{"compound": "Ba₂Ta₄Nb₃O₈S₂", "space_group": "I4/mmm, no. 139", "method": "DFT-r2SCAN", "incompressibility [GPa]": 134}
{"compound": "Al₂₀AsN₁₉", "space_group": "Pm, no. 6", "method": "DFT-r2SCAN", "incompressibility [GPa]": 197}
{"compound": "TiNbCoNiSi2", "space_group": "Pmn21", "method": "DFT-r2SCAN", "incompressibility [GPa]": 211}
{"compound": "TlDy₁₅O₂₃(O₂)", "space_group": "P1, no. 1", "method": "DFT-r2SCAN", "incompressibility [GPa]": 148}
{"compound": "CsTi3Pb2Bi3", "space_group": "P-3m1", "method": "r²SCAN+rVV10", "incompressibility [GPa]": 28}
{"compound": "RaAg₂GeS₄", "space_group": "Ama2, no. 40", "method": "r²SCAN+rVV10", "incompressibility [GPa]": 48}
{"compound": "Cd6Te5S", "space_group": "P3m1", "method": "r²SCAN+rVV10", "incompressibility [GPa]": 45}
{"compound": "Zr4O5N2", "space_group": "C2/m", "method": "DFT-PBEsol", "incompressibility [GPa]": 151}
{"compound": "InGaO₃", "space_group": "R3c, no. 161", "method": "DFT-r2SCAN", "incompressibility [GPa]": 186}
{"compound": "BeAl2ThN4", "space_group": "I-42m", "method": "DFT-r2SCAN", "incompressibility [GPa]": 152}
{"compound": "TaNb₂Au₂C₂", "space_group": "R-3m, no. 166", "method": "DFT-r2SCAN", "incompressibility [GPa]": 209}
{"compound": "Y₂Te₂O₇", "space_group": "P2/c, no. 13", "method": "DFT-r2SCAN", "incompressibility [GPa]": 67}
{"compound": "BaSc₃InO₂", "space_group": "P4/nmm, no. 129", "method": "DFT-r2SCAN", "incompressibility [GPa]": 43}
{"compound": "CsRh6Al4As2", "space_group": "P4/mmm", "method": "DFT-r2SCAN", "incompressibility [GPa]": 79}
{"compound": "copper(II) molybdate-III", "measured": "bulk modulus 62 GPa (α, powder, third-order Birch-Murnaghan fit, B0' = 5.1, high-pressure XRD)", "method": "r²SCAN+U", "incompressibility [GPa]": 106}
{"compound": "KTi6Nb3Pb3Sn2", "space_group": "C2/m", "method": "r²SCAN+rVV10", "incompressibility [GPa]": 55}